Computed values

We ran DFT-r2SCAN on LaNi2Ge2 (space group I4/mmm) and found that its volume per atom is 17 A^3/atom.
When rhombohedral LiIrBiAsO6 (space group R3, rhombohedral) is calculated with DFT-HSE06, the volume per atom is 12 A^3/atom.
We ran DFT-HSE06 on trigonal Ti3VAl2C2 (space group P3m1, trigonal) and found that its volume per atom is 13 A^3/atom.
We ran DFT-PBEsol on Rb2Ca2PAs (space group P4mm) and found that its volume per atom is 33 A^3/atom.